Simulation summary

1. cyclo[C(CHCH₃)CHCHCHCH]_ad + O_ad → cyclo[C(CHCH₂)CHCHCHCH]_ad + OH_ad on the (10-11) surface of Ru: harmonic transition-state theory on rev-vdW-DF2 (remark: this method missed its lab check on barriers) log₁₀(k1/s⁻¹), forward step, per site with θ = 1 for each adsorbed reactant, T = 200 °C 1.1, log₁₀(k1/s⁻¹), forward step, per site with θ = 1 for each adsorbed reactant, T = 300 °C 3.1, log₁₀(k1/s⁻¹), forward step, per site with θ = 1 for each adsorbed reactant, T = 400 °C 4.6, log10 of the reverse rate coefficient in s⁻¹ per surface site at 300 °C, for unit coverages of the reacting species 4.3
2. amorphous InGaZnO4 (cooled at 3 K/ps), Ga atom (bonded to 5 O; 3.82 Å from the defect) at interstitial H (charge +1; as a hydroxyl; nearest metals Zn at 2.3 Å, In at 2.7 Å, In at 2.7 Å, In at 2.8 Å and Zn at 3.0 Å): LAK on r2SCAN geometries (remark: such values missed their lab check; a learned potential made the glass) gallium-71 quadrupolar coupling C_Q -15.5 MHz
3. monoclinic HfO₂, hafnium-site nickel (Ni_Hf), charge -2, spin 1, about C1 symmetry, nucleus: Ni with 4 O at 1.97 to 2.20 Å, part of the defect and with the most spin: PBEsol on HSE06 geometries (remark: transition-metal guests' couplings missed their lab check; much of the isotropic part may be the PAW potential's error; the orbital term is left out, and may be large) A_iso(⁶¹Ni) 57.9 MHz
4. Si (Fd-3m), interstitial carbon atom at the Frank partial dislocation bounding an extrinsic stacking fault, Burgers vector 1/3⟨111⟩, line along ⟨110⟩, fault plane (111), core structure: 5/7 ring, with every atom fourfold, one defect per 15.4 Å of line: dielectric-dependent r2SCAN hybrid on r2SCAN geometries (remark: the same calculation in r2SCAN missed its lab check) defect–dislocation binding energy for q = 0, positive for attraction 2.63 eV
5. 5-layer stack of WSe2 in AbA CaC BcB CaC AcA stacking, stacking written from the bottom layer up, anion sites capitalized: DFT-LDA (remark: not checked against measurements) lattice constant set equal to that of the freestanding monolayer 3.252 Å, Δφ (electrostatic potential in vacuum, above minus below) 66.6 mV, 2D polarization Pz (+z upward, normal to the layers) 0.590 pC/m
6. amorphous In-Zn oxide (In:Zn = 1:1), O atom (neighbours Zn at 1.95 Å (which has 4 O), Zn at 2.04 Å (4 O), In at 2.21 Å (5 O), In at 2.23 Å (6 O)), defect-free, quenched sample 3, 1 eV broadening, energy scale calibrated to ZnO's measured peak: LAK with a full core hole on r2SCAN geometries (remark: such values missed their lab check; a learned potential made the glass) onset energy of the oxygen K-edge NEXAFS spectrum at the 0.25 Mb level 531.81 eV, O K-edge XAS centroid (528–548 eV) 538.35 eV, 1st peak energy in O K-XANES (of 4 peaks) 533.6 eV, energy of the 2nd of 4 maxima in the oxygen K-edge X-ray absorption spectrum 536.1 eV, energy of the 3rd of 4 absorption maxima at the oxygen K edge 537.5 eV, O K-edge NEXAFS peak position (4th of 4) 546.5 eV
7. atomic N adsorbed on Al-terminated Al3Ti(110): r2SCAN+rVV10//rev-vdW-DF2 (remark: the same calculation in rev-vdW-DF2 missed its lab check) energy of formation from NH₃(g) and H₂(g) -0.40 eV
8. beta-Si₃N₄, silicon-site boron paired with nitrogen-site oxygen (B_Si–O_N), most stable geometry for each charge state: HSE06 hybrid DFT (remark: the pair may not be bound; its two charges lie on unlike sites or axes; not checked against measurements) (0/-2) charge transition level above the VBM at -1.5% hydrostatic volume change 5.066 eV, (0/-2) charge transition level above the VBM at +1.5% hydrostatic volume change 5.080 eV, ε(0/-2) − E_VBM at -2% biaxial (001) strain 4.792 eV, ε(0/-2) − E_VBM at +2% biaxial (001) strain 5.339 eV, (0/-2) charge transition level above the VBM at -1% strain under uniaxial stress along [100], most favorable defect orientation 5.052 eV, (0/-2) charge transition level above the VBM at +1% strain under uniaxial stress along [100], most favorable defect orientation 5.130 eV